| Crystal | Case | Functional | Remark | Result |
|---|---|---|---|---|
| a free-standing (111) film of 2 cation layers cut from polar orthorhombic (Pca21) ZrO2 | polar axis c, 1×2 cell, with 1 × (O²⁻ added on the positive face and O²⁻ taken off on the negative face) per 92 Å² cell, faces named by its polarization as cut | r²SCAN+rVV10 | not checked against measurements; the film left that phase as it relaxed, and what it became depends on the search | average M–O_2c bond length on the positive polar face 2.00 Å; average Bader charge of O_2c on the P+ surface -1.25 e; average M–O_3c bond length on the positive polar face 2.14 Å; average Bader charge of O_3c on the P+ surface -1.33 e; average M–O_4c bond length on the positive polar face 2.23 Å; average Bader charge of O_4c on the P+ surface -1.35 e |
| a-HfO<sub>2</sub> (6.7 OH/nm²) | F atom (in ClF, which has no bond to the surface; bonded to Cl; accepting an H bond from O) of reacted ClF3 (split into ClF (with no bond to the surface) and 2 × F (on Hf)), surface coverage 0.84 nm⁻² | r²SCAN on r²SCAN+rVV10 geometries | one small patch, and a learned potential made the glass; other products may be lower; less sure, as electrons probably drifted into a level that the hole pulls down | QTAIM charge of F in the presence of the core hole, including the hole's charge 0.08 e; ΔN<sub>Bader</sub> of the adsorbate (core-hole state minus ground state, overestimates charge transfer) 0.31 |